First-principles data

We ran rev-vdW-DF2 on the band of the bend of CH bonded to two C and Hf (mixed with the bend of OH bonded to Si; skeletal bend at CH bonded to two C and Hf; the 5th highest in wavenumber of 5 such; 9 modes per cell) at the reacting site after the step O-Hf(C5H5)2Cl* + H2O → O-Hf(C5H5)2(OH)* + HCl (earlier: HfCp2Cl2 binds at O-H and loses Cl as HCl) on α-cristobalite SiO2(101) with 4.9 single silanols per nm² (1.6 nm² cell) (remark: such values missed their lab check in r2SCAN+rVV10; the product may have lower forms) and found that its harmonic band position averaged over modes with intensities as weights is 815 cm^-1.